DFT results

Task: estimate the rev-vdW-DF2 result for an ordered monolayer of the alkyne C14H26 (R-C≡CH → RCC* + ½ H2, R = dodecyl) on pristine Ag(111) (5.56 molecules/nm², 2 per cell).
Answer: number of gauche bonds in the tails 0 per cell, mean number of bonds to the surface 3.5 per molecule and mean bond length from the molecule's C to the surface's Ag 2.38 Å

Task: estimate the rev-vdW-DF2 result for an ordered monolayer of the amine C4H11N (R-NH2 → RNH2*, R = butyl) on bare CoSi2(111), ending in a Si-Co-Si trilayer (5.47 molecules/nm², 2 per cell) (remark: not every molecule is bonded to the surface).
Answer: number of gauche bonds in the tails 0 per cell, mean number of bonds to the surface 0.5 per molecule and bond length from the molecule's N to the surface's Si 1.95 Å

Task: estimate the rev-vdW-DF2 result for an ordered monolayer of the thiol C12H23F3S (R-SH → RS* + ½ H2, R = 12,12,12-trifluorododecyl) on pristine Ta(110) (3.26 molecules/nm², 1 per cell).
Answer: number of gauche bonds in the tails 0 per cell, mean number of bonds to the surface 4 per molecule and mean bond length from the molecule's S to the surface's Ta 2.58 Å

Q: What does rev-vdW-DF2 give for an ordered monolayer of the sulfonic acid C4H10O3S (R-SO3H → RSO3* + ½ H2, R = butyl) on bare Rh(111) (4.6 molecules per nm², 2 per cell)?
A: The number of gauche bonds in the tails is 0 per cell, the mean number of bonds to the surface is 2.5 per molecule and the mean bond length from the molecule's O to the surface's Rh is 2.17 Å.

Q: What does rev-vdW-DF2 give for an ordered monolayer of the thiol C18H38S (R-SH → RS* + ½ H2, R = octadecyl) on pristine Ta-terminated θ-TaN (0001) surface (4.48 molecules/nm², 1 per cell)?
A: The number of gauche bonds in the tails is 0 per cell, the mean number of bonds to the surface is 3 per molecule and the mean bond length from the molecule's S to the surface's Ta is 2.55 Å.

Q: What does rev-vdW-DF2 give for an ordered monolayer of the thiol C12H26S (R-SH → RS* + ½ H2, R = dodecyl) on pristine Ti(0001) (4.49 molecules/nm², 1 per cell) (remark: r2SCAN+rVV10's magnetism here may be an artefact; without spin, though the layer may be magnetic)?
A: The number of gauche bonds in the tails is 0 per cell, the mean number of bonds to the surface is 3 per molecule and the mean bond length from the molecule's S to the surface's Ti is 2.42 Å.

Q: What does rev-vdW-DF2 give for an ordered monolayer of the alkene C13H24 (Si-H* + R-CH=CH2 → Si-CH2CH2R*, R = undec-10-enyl) on H-terminated Si(111) (one H per surface Si atom) (3.13 molecules/nm², 2 per cell)?
A: The number of gauche bonds in the tails is 0 per cell, the mean number of bonds to the surface is 1 per molecule and the mean bond length from the molecule's C to the surface's Si is 1.92 Å.

Q: What does rev-vdW-DF2 give for an ordered monolayer of the phosphonic acid C4H11O3P (R-PO(OH)2 → RPO3H* + ½ H2, R = butyl) on clean (100) facet of ZrN (4.77 molecules/nm², 1 per cell)?
A: The number of gauche bonds in the tails is 0 per cell, the mean number of bonds to the surface is 2 per molecule and the mean bond length from the molecule's O to the surface's Zr is 2.20 Å.